DFT results

Compound; Space group; Case; Theory; Remark; Result
CuZn₂AlSe₄ (102) surface; I4̄2m; slab: large; the study of adsorption in HSE06 (starting from r2SCAN's structures); -; E_ads of CO (HSE06) -0.52 eV
KLa₂AuO₄; P3̄m1; -; r2SCAN; -; "mass density 6.33 g cm⁻³; energy above the convex hull of competing phases 55 meV atom⁻¹; E_coh per atom 5.53 eV per atom"
Ho₂S₃ (011̄2) surface; R3̄c; -; r2SCAN; on (01−12), next to Ho and S; energy of dissociatively adsorbed H₂ with adjacent fragments, using the r²SCAN functional 1.13 eV
Mn2Fe3Sb4; P42/m; -; r2SCAN; -; "weighted surface energy of the Wulff shape 0.39 J/m2; area fraction of the dominant facet family in the Wulff shape 72 %; flatness of the crystal's equilibrium form 1; elongation of the crystal's equilibrium form 1.7; sphericity (Wulff construction) 0.83; E_form (5 nm NP) 0.086 eV per atom"
LaAu₂Cd₈In; I4₁/amd; -; r2SCAN; -; magnetic moment per atom 0.00 μ_B/atom
Mg2P2Se6; R-3; -; HSE06; -; "calculated minimum direct band gap 3.06 eV; calculated band gap in the presence of spin-orbit coupling 3.05 eV; mass density 3.60 g cm⁻³; energy above the convex hull of competing phases -94 meV atom⁻¹"
Ag2O; Ibam; -; r2SCAN; -; bulk elastic modulus 83 GPa
CsTi₆SnBi₃; C2/m; -; r2SCAN+rVV10; -; "largest site-resolved magnetic moment 0.94 Bohr magnetons; magnetisation μ_0M 0.00 T; Fermi-level spin polarization magnitude 0.00 %"
InPF₆; R3̄; -; r2SCAN; -; "mass density 3.74 g cm⁻³; energy above the convex hull of competing phases 31 meV atom⁻¹; E_coh per atom 4.01 eV per atom"
SiSBr₂; C2/c; -; HSEsol; -; calculated band gap 4.43 eV
La₃CoC₄; C2/m; -; r2SCAN+rVV10; -; volume per atom 16.8 Å^3/atom
SrZn₄; I4/mmm; elements: metals; r2SCAN; -; lowest energy change on exchanging the positions of two dissimilar atoms 2.72 eV
Pr2PtS5; Pbam; -; r2SCAN; -; ΔE_f -1.64 eV per atom
FrAsS₃; Immm; -; r2SCAN+rVV10; -; magnetic moment per atom 0.00 μ_B/atom
MgRuGa₂; Fm3̄m; -; r2SCAN; -; magnetic moment per atom 0.00 μ_B/atom
W₃AlB₃; Cmcm; -; r2SCAN; -; volume per atom 10.8 Å^3/atom
LaNi₄Ru; Cmmm; interstitial hydrogen; r2SCAN; -; "binding energy E_b of one inserted H atom 0.10 eV; volume occupied by a single inserted H atom -0.5 Å³; difference in total cell magnetic moment (with minus without one interstitial H atom) -1.49 Bohr magnetons; total moment difference M_tot(host) − M_tot(host + one H atom) 1.49 Bohr magnetons"
Zr₂₅Pd₃Ge₁₂; I4/mcm; -; r2SCAN; -; bulk elastic modulus 125 GPa
MgAl₄GeN₆; P2₁; start: r²SCAN; G₀W₀@r2SCAN; -; "lowest direct E_g^QP (G0W0 from r2SCAN) 5.39 eV; ΔE_g (direct minus fundamental, G0W0 from r²SCAN) 0.00 eV"
Cu₁₇GaP₉ (100) surface; I4̄m2; -; r2SCAN; -; E_surf 0.94 J/m2
Ag₄SnGe₃P₄H₁₂I₈Br₄; P1; -; r2SCAN, without spin-orbit coupling, over all directions; -; electron effective mass 0.47 m₀
MgBeF₄; Cmcm; -; r2SCAN; -; "modulus of elasticity in shear 41 GPa; Young modulus 100 GPa"
Cs₂NiW₃O₁₂; R32; -; r2SCAN; -; magnetic moment per atom 0.00 μ_B/atom
LuScCu₄; F4̄3m; -; r2SCAN; -; ΔE_f -0.20 eV per atom
LiGdSe₂; R3̄m; -; r2SCAN+rVV10; -; volume per atom 23.3 Å^3/atom
TiBe2C2; P-3m1; -; r2SCAN; -; volume per atom 8.1 Å^3/atom
KVB₂O₆; Cmc2₁; -; r2SCAN; -; magnetic moment per atom 0.00 μ_B/atom
Ta₅Ni₆Sn₆; Cm; -; r2SCAN; -; ΔE_f -0.23 eV per atom
BaSrCa₅Bi₂SiO₆; Cm; -; r2SCAN; -; bulk elastic modulus 53 GPa
Hg₁₇Te₂; P3̄m1; -; r2SCAN+rVV10, with faces that a learned potential relaxed and DFT didn't; -; formation energy of a 5 nm nanoparticle from MLIP-relaxed slabs (no DFT relaxation) 0.090 eV per atom
Sr₂MnGe₃(PO₄)₆; P1̄; -; r2SCANh; -; ΔE_f -2.44 eV per atom
Li₄Ca₃Si₂N₆; C2/m; -; r2SCAN; -; ΔE_f -1.15 eV per atom